Computed values

crystal	system	theory	remark	result
β-Si3N4(0001) with 6.0 NH2 and 6.0 NH per nm²	band of the twist of NH2 bonded to Hf and Si (mixed with the rock of NH2 bonded to Hf and Si; the lower in wavenumber of 2 such; 2 modes per cell) at the reacting site after the step N-HfCl3* + N2H4 → N-HfCl2(NHNH2)* + HCl (earlier: HfCl4 binds at N-H and loses Cl as HCl), 1.5 nm² cell	DFT-PBEsol	not checked against measurements; the product may have lower forms	infrared intensity (per cell, field normal to the surface) 1.7 km/mol
bare Pt(111)	ordered monolayer of the thiol C12H23F3S (R-SH → RS* + ½ H2, R = 12,12,12-trifluorododecyl)	rev-vdW-DF2	not checked against measurements; a small difference, which magnifies errors	reaction energy per added molecule (on going from 3.75 to 4.28 per nm², negative if favourable) -1.8 eV; reaction energy per added molecule (on going from 4.28 to 5.00 per nm², negative if favourable) -1.3 eV